First-principles data

crystal & symmetry & theory & color coordinate L* & CIELAB a* (+ red, − green) & CIELAB b* & CIELAB chroma \\
\hline
Y3ScIr8 & R3m & r²SCAN & 86 & 3 & -2 & 3 \\
Zr$_3$NiPt$_2$Zn$_2$Al & Amm2 & r²SCAN & 81 & 0.00 & 5 & 5 \\
Pr$_3$MnBi$_5$ & P6$_3$/mcm & r2SCAN+rVV10 & 78 & -1 & 2 & 2 \\
RhIr$_2$Zn$_5$ & I4/mmm & r²SCAN & 81 & -2 & 2 & 3 \\